| formula | method | remark | most stable charge with Fermi level in mid gap [e] | highest stable charge [e] | lowest stable charge [e] |
|---|---|---|---|---|---|
| vanadium on W's site beside C on S's site in free-standing monolayer 2H-WS2 | dielectric-dependent range-separated hybrid r²SCAN | a charge is only barely stable | -1 | 1 | -2 |
| O2 on N's site in free-standing monolayer h-BN | dielectric-dependent range-separated hybrid r²SCAN | - | -1 | 1 | -1 |
| adsorbed Ti atom (Ti_ad) on free-standing monolayer 1T-PtS₂ | HSE06 hybrid DFT | - | 0.00 | 2 | -1 |
| adsorbed Al atom (Al_ad) on free-standing monolayer 1T-ZrS₂ | dielectric-dependent range-separated hybrid r²SCAN | a further charge may be stable | 2 | 2 | 0.00 |